Calculated properties

hydroxylated α-cristobalite SiO2(101) (single silanols, 4.9 OH/nm²), band of the torsion of OH bonded to Si (one mode per cell) at the reacting site after the step O-MoCl4* + SiH4 → O-MoHCl3* + SiH3Cl (earlier: MoCl5 binds at O-H and loses Cl as HCl), cell area 1.6 nm² by PBEsol (remark: such values missed their lab check in r2SCAN+rVV10; the product may have lower forms) → harm. freq. 477 1/cm